[N12] tetragonal Sc2HfZnN in P4/mmm, tetragonal: formation energy = -0.85 eV/atom
[HSE] La2AlTe in P4/mmm: formation energy = -1.01 eV/atom
[HSE] Ba2MgCu in R3m: formation energy = -0.01 eV/atom
[mBEEF] rhombohedral Ca2PtB in R3m, rhombohedral (remark: doubtful: it includes the strain energy of another functional's geometry): formation energy = -0.42 eV/atom
[vdW-DF2] Y3Sc2InN6 in P2/m (remark: doubtful: it includes the strain energy of another functional's geometry): formation energy = -1.45 eV/atom
[r²SCAN] orthorhombic HfPtNiCu in Pmmm, orthorhombic: formation energy = -0.52 eV/atom
[PBEsol+D3] tetragonal CdPbP2 in I-42d, tetragonal: formation energy = 0.07 eV/atom
[optB86b-vdW] tetragonal SrPdSn2Si in I4mm, tetragonal: formation energy = -0.57 eV/atom
[GGA-PBEsol] rhombohedral LiScSnPbO6 in R3, rhombohedral: formation energy = -1.98 eV/atom
[LDA] rhombohedral Na2PbSnCl6 in R3, rhombohedral (remark: doubtful: it includes the strain energy of another functional's geometry): formation energy = -1.50 eV/atom
[GGA-PBEsol] In8Bi3P5 in I-4m2: formation energy = -0.03 eV/atom
[LAK] tetragonal LaScSi in P4/nmm, tetragonal: formation energy = -0.63 eV/atom